{"compound": "In2AsSb", "space_group": "P-4m2", "method": "PBE", "lowest optical phonon at the zone centre (negative if imaginary) [cm⁻¹]": 44.19}
{"compound": "TiNiSi", "space_group": "F-43m", "method": "PET-MAD-S 1.6 (machine-learned potential)", "lowest optical phonon at the zone centre (negative if imaginary) [cm⁻¹]": 313.5}
{"compound": "LiAgH2", "space_group": "R-3m, no. 166", "method": "PBEsol", "lowest optical phonon at the zone centre (negative if imaginary) [cm⁻¹]": 184.0}
{"compound": "Ge5Si", "space_group": "P2/m", "method": "GFN1-xTB (tight binding)", "lowest optical phonon at the zone centre (negative if imaginary) [cm⁻¹]": 50.70}
{"compound": "anti-Ruddlesden-Popper Sr4Sb2O", "space_group": "I4/mmm", "method": "MACE-MPA-0+D3(BJ) (machine-learned potential)", "lowest optical phonon at the zone centre (negative if imaginary) [cm⁻¹]": 64.75}
{"compound": "Cu4VO4", "space_group": "I-4, no. 82", "method": "PET-OMat-S (machine-learned potential)", "lowest optical phonon at the zone centre (negative if imaginary) [cm⁻¹]": 87.56}
{"compound": "Sc5GaN6", "space_group": "P-6m2", "method": "r2SCAN", "lowest optical phonon at the zone centre (negative if imaginary) [cm⁻¹]": 130.4}
{"compound": "ordered Zr0.5Hf0.5C", "space_group": "R-3m, no. 166", "system": "using the ZrTaC2 cell parameters", "method": "PBEsol", "lowest optical phonon at the zone centre (negative if imaginary) [cm⁻¹]": 186.0}
{"compound": "B2AsSb", "space_group": "P-4m2, no. 115", "method": "PBEsol", "lowest optical phonon at the zone centre (negative if imaginary) [cm⁻¹]": 152.2}
{"compound": "Mn3Si", "space_group": "Pm-3m, no. 221", "method": "PBEsol", "lowest optical phonon at the zone centre (negative if imaginary) [cm⁻¹]": 232.0}
{"compound": "rutile SnO2", "method": "PET-MAD-S 1.6+D3(BJ) (machine-learned potential)", "lowest optical phonon at the zone centre (negative if imaginary) [cm⁻¹]": 113.8}
{"compound": "NiSi", "space_group": "Pmmn, no. 59", "system": "-1.2% [010] uniaxial strain", "method": "MACE-MPA-0 (machine-learned potential)", "remark": "doubtful: it relaxed to a cell whose proportions differ from the given one's by over 8%", "lowest optical phonon at the zone centre (negative if imaginary) [cm⁻¹]": 155.3}
{"compound": "GeSi7", "space_group": "Cmm2", "system": "at 4.5 GPa", "method": "PBE", "lowest optical phonon at the zone centre (negative if imaginary) [cm⁻¹]": 97.40}
{"compound": "Sc3InN4", "space_group": "P4/mmm", "system": "-1% uniaxial strain along [100]", "method": "PET-MAD-S 1.6 (machine-learned potential)", "lowest optical phonon at the zone centre (negative if imaginary) [cm⁻¹]": 129.3}
{"compound": "TiNbSi2", "space_group": "Pmmm, no. 47", "system": "+1.5% [010] uniaxial strain", "method": "LDA", "lowest optical phonon at the zone centre (negative if imaginary) [cm⁻¹]": -74.55}
{"compound": "Zr2HfSiO8", "space_group": "I-4, no. 82", "method": "MACE-MPA-0+D3(BJ) (machine-learned potential)", "lowest optical phonon at the zone centre (negative if imaginary) [cm⁻¹]": 96.42}